Computed values

At the HSE06@PBE level, α-Ga₂O₃ (-1.5% equibiaxial strain in (112̄0), other strain components zero) shows a calculated direct band gap of 4.479 eV. In the lab, unstrained Ga2O3 (corundum, R-3c) shows a smallest direct gap of 5.32 eV.
At the HSE06@PBE level, BaGeO₃ (Amm2, orthorhombic) (same cell size and shape as BaSiO₃) shows a calculated energy band gap of 3.87 eV.
According to r2SCAN meta-GGA, ordered Ga₀.₅Al₀.₅As₀.₅Sb₀.₅ (R3m, rhombohedral) has a direction-averaged hole mass mh (harmonic mean) of 0.135 m₀.
According to r2SCAN meta-GGA, MoZn₃ (Pm3̄m, cubic) has a calculated energy band gap of 0.00 eV.
According to DFT (PBE), Sn₃SSe₅ (P3m1, trigonal) has an electron effective mass m* of 0.27 m₀.
At the r²SCAN+D3(BJ) level, ordered WSe₀.₂₅S₁.₇₅ (Cm, monoclinic) (-3% equibiaxial strain in (100), other strain components zero) shows a direction-averaged hole mass mh (harmonic mean) of 0.779 m₀, an E_strained − E_unstrained of 34.73 meV per atom and a mean biaxial stress (tension positive) of -10.55 GPa.
At the PET-OMat-S (machine-learned potential) level, InAs2AlN4 (P-4m2) shows an enthalpy of formation of 0.26 eV per atom.
According to SevenNet-0+D3(BJ) (machine-learned potential), ordered MgSe₀.₇₅Te₀.₂₅ (P3m1, trigonal) has a frequency of the lowest Γ-point optical mode (negative values denote imaginary frequencies) of 37.87 cm⁻¹.
At the SCAN level, AlWMo (Imm2) (at 8 GPa) shows a near-Fermi-level density of states (DOS, window half-width ≈ 0.2 eV) of 0.570 states/eV per atom and an average Fermi velocity of 5.343 10⁵ m/s.
According to HSE06@PBE, InGa₂Al₃P₆ (Pm, monoclinic) (+1.5% equibiaxial strain in (010), other strain components zero) has a calculated energy band gap of 2.17 eV.
According to r²SCAN+D3(BJ), ordered NbS₀.₅SeTe₀.₅ (P3m1, trigonal) (19% unlike-species pairs, P3m1 ordering) has a volume of 22.6 A^3/atom.
At the DFT (PBE) level, RuNiAl₂ (P4/mmm, tetragonal) (+2% (001) biaxial strain) shows a near-Fermi-level density of states (DOS, window half-width ≈ 0.2 eV) of 0.354 states/eV per atom, an average Fermi velocity of 5.250 10⁵ m/s, an E_strained − E_unstrained of 9.525 meV per atom and a mean biaxial stress (tension positive) of 6.142 GPa.
At the r²SCAN+rVV10 level, Ti₅SiN₈ (R3̄m, rhombohedral) shows a calculated direct band gap of 0.970 eV.
At the r2SCAN meta-GGA level, InCu₂ (P3̄m1, trigonal) (same cell size and shape as AgCu₂) (remark: doubtful) shows an average Fermi velocity of 9.686 10⁵ m/s.
According to optB88-vdW, TaWS₂Te₂ (Cm, monoclinic) (uniaxially strained by +1% along [010]) has a near-Fermi-level density of states (DOS, window half-width ≈ 0.2 eV) of 0.620 states/eV per atom.
At the SevenNet-0+D3(BJ) (machine-learned potential) level, Ga₂InN₃ (Immm, orthorhombic) shows a frequency of the lowest Γ-point optical mode (negative values denote imaginary frequencies) of -228.9 cm⁻¹.